DFT results

[r²SCAN] amorphous indium zinc oxide with an atomic In:Zn ratio of 1:2, Zn atom (bonded to 5 O; to 4 O without the defect; 3.15 Å from the defect) at an O vacancy (charge +2; the missing O was bonded to 1 In and 3 Zn; nearest metals Zn at 2.0 Å, Zn at 2.1 Å, Zn at 2.5 Å, In at 2.8 Å and In at 2.9 Å) (remark: such values missed their lab check; a learned potential made the glass; includes a lasting rearrangement of the glass): C_Q (e²qQ/h) of ⁶⁷Zn = 14.4 MHz, EFG asymmetry parameter η = 0.71
[PBEsol] (Ca, Ta) co-doped monoclinic HfO2 (P21/c) with 6.25% Ca and 12.5% Ta on the cation sites, stress-free, Hf26Ta4Ca2O64 SQS supercell, one configuration (remark: not checked against measurements): mean high-frequency relative permittivity = 5.02